Computed values

formula  space group  system  functional  electronic DOS in a window of about ±0.4 eV centered on the Fermi energy [states/eV per atom]
C1 N2 Nb1 Ta2  Cm, monoclinic  W_Ta center (site 2 of 4), 1 out of 12  MS-B86bl  0.376
Ba2 Ga2 Ge1 Sb6 Sn1  Pm, monoclinic  -  optB86b-vdW  0.231
Y-Au-Bi compound YAuBi2  P4/mmm, tetragonal  Au_Y[0] center, 32 atoms/cell  r2SCAN  0.470
Ge1 Sb1 V6  Pm-3, cubic  P_Sb center, 1 out of 4  PBEsol  1.108
PtCu3  Pm-3m  -  r2SCAN  0.398
InB3P2As2  Amm2  Cd substituting for In, 25% Cd  r2SCAN  0.084
4H-niobium(IV) selenide  P-6m2, hexagonal  N_Se center (site 3 of 4), 1 out of 24  r2SCAN+D3(BJ)  0.694
hafnium niobium vanadium nitride HfNb2VN4  P3m1, trigonal  Va_N[0] center (next to 3 Hf and 3 Nb), 32 atoms/cell  r2SCAN  0.373
Pt-Ni-Cu compound Pt5NiCu6  Immm, orthorhombic  -  mTASK  0.967
MgZn2-type ScTc2  -  -  LDA  0.943
Rh-Ga-Al compound Rh3Ga2Al2  R-3m, rhombohedral  Pb_Al center, 1 out of 8  PBEsol  0.411
Ti-Ru-Rh-Al compound Ti2Ru3RhAl2  Pmm2, orthorhombic  -  BLYP  0.357